DFT results

formula, space group, case, functional, remark, electron affinity [eV]
(11-20) Pb1 Se2 Sr1 surface, No. 166, d_slab = 6.5 Å, MS0, -, 3.3
(11-20) Br2 H1 K1 surface, No. 194, d_slab = 5.1 Å, HSE06, -, 1.8
(0 1 0) O3 Ti1 Zn1 surface, No. 36, d_slab = 20.5 Å, PBEsol, -, 3.9
NpSeO5, -, sheet, PBEsol+U, -, 4.6
SrO, -, "(10-11) film, about 15 Å thick, with Se for the outermost O", r2SCAN-L, -, 5.3
(0 1 0) Mg2 O7 Ta2 surface, No. 2, d_slab = 10.3 Å, PBEsol, -, 2.6
(1 0 0) Br1 O1 Sm1 surface, No. 129, d_slab = 3.9 Å, r2SCAN, -, 5.7
(1 0 0) Al2 Ga2 In1 P5 surface, No. 119, d_slab = 7.8 Å, HSE06, -, 4.0
(1 0 0) Al2 Ga3 In1 P6 surface, No. 5, d_slab = 11.7 Å, PBEsol+D3(BJ), -, 4.3
(1 1 0) Cu2 O3 surface, No. 43, d_slab = 11.2 Å, HSE06, -, 7.3
As1 P5, -, "P_As^0 defect in a sheet, supercell size: 30 atoms", sX-LDA, doubtful, 4.2
(1 0 0) Br5 Cl1 Cs2 Ir1 surface, No. 107, d_slab = 11.0 Å, r2SCAN, -, 6.0
(10-11) Ca1 Ir2 O6 surface, No. 162, d_slab = 9.9 Å, MVS, doubtful, 5.4
(1 0 0) As1 In2 P1 surface, No. 31, d_slab = 6.3 Å, r2SCAN, -, 4.4
(1 1 0) Ca1 Co1 H6 Na1 surface, No. 216, d_slab = 9.8 Å, HSE06, -, 2.1
(1 0 0) Ge1 K2 Mg1 S4 surface, No. 121, d_slab = 3.8 Å, mBEEF, -, 3.1